## hydroxylated monoclinic HfO2(-111), with 2.3 terminal OH and 2.3 bridging OH per nm², tricarbonyl(2,3-dimethylbutadiene)ruthenium adsorbed, 1.31 nm² cell
optB88-vdW//r2SCAN+rVV10 results
remark: not checked against measurements
molecular adsorption energy (negative if bound): -1.09 eV

## bare Cu(111), reaction Ru(tmm)(CO)3 → Ru(CO)3* + tmm* (Ru(tmm)(CO)3 = tricarbonyl(trimethylenemethane)ruthenium) at a full inhibitor layer of 2,2,6,6-tetramethyl-3,5-heptanedione (enol) (bound by Hthd → C11H19O2* + ½ H2; 1.3 per nm²), 1.48 nm² cell
optB88-vdW//r2SCAN+rVV10 results
remark: not checked against measurements; a higher saddle may lie on the way; from a constrained structure, not a true saddle; the inhibitors move aside, over an unknown barrier; the top may be a constrained point on the way into the layer
transition-state energy (relative to the separated reactants): 0.24 eV
shift of the transition-state energy by the inhibitor (inhibited less uninhibited surface, each at its best site): 0.35 eV

## bare tungsten(110), reaction [C3H5O]* + Hf(NMe2)4 → NMe2* + [C3H5O]Hf(NMe2)3* (Hf(NMe2)4 = tetrakis(dimethylamido)hafnium) at a full inhibitor layer of acetone (bound by acetone → C3H5O* + ½ H2; 4.7 per nm²), less one molecule per cell,, simulation cell cross-section 1.48 nm²
r2SCAN+rVV10 results
remark: not checked against measurements; an unconfirmed saddle
transition-state energy (relative to the separated reactants): 0.90 eV
activation barrier (from the adsorbed state): 1.85 eV

## bare ruthenium(0001), reaction Ru(acac)2(CO)2 → Ru(acac)(CO)2* + acac* (Ru(acac)2(CO)2 = bis(acetylacetonato)dicarbonylruthenium) at a full inhibitor layer of butanethiol (bound by BuSH → C4H9S* + ½ H2; 5.7 per nm²), less one molecule per cell,, 1.57 nm² supercell, gas pressure 10 Pa
transition-state theory on rev-vdW-DF2//r2SCAN+rVV10 results
remark: not checked against measurements; from a constrained structure, not a true saddle; the final products' energy is unknown; with estimated vibrations
log10 of the net rate per site in s⁻¹, ignoring competing reactions (150 °C): -50.1
log10 of the net rate per site in s⁻¹, ignoring competing reactions (250 °C): -41.2
log10 of the net rate per site in s⁻¹, ignoring competing reactions (350 °C): -35.1

## clean TiN (100) facet, reaction [C5HF6O2]* + MoO2Cl2 → Cl* + [C5HF6O2]MoO2Cl* at a full inhibitor layer of hexafluoroacetylacetone (enol) (bound by Hhfac → C5HO2F6* + ½ H2; 2.8 per nm²), less one molecule per cell,, 1.78 nm² supercell, gas pressure 10 Pa
transition-state theory on optB88-vdW//r2SCAN+rVV10 results
remark: not checked against measurements; from a constrained structure, not a true saddle; in the adsorbed product the ligand only bridges to the surface; its electronic state is in doubt; no saddle was found; other bonds change too; with estimated vibrations
log10 of the net rate per site in s⁻¹, ignoring competing reactions (250 °C): 4.2
log10 of the net rate per site in s⁻¹, ignoring competing reactions (400 °C): 4.2
log10 of the net rate per site in s⁻¹, ignoring competing reactions (550 °C): 4.1

## amorphous SiO2 with 4.1×10¹⁴ OH/cm², bis(cyclopentadienyl)nickel adsorbed, simulation cell cross-section 1.45 nm²
HSE06-D3(BJ)//r2SCAN+rVV10 results
remark: not checked against measurements; one patch of a glass that a learned potential made; the slab has a lower form
molecular adsorption energy (negative if bound): -0.94 eV